DFT results

TaNi2Al (space group Fm-3m), (110) surface, 10.5 Å film; EAM (force field); surface energy 1.55 J/m2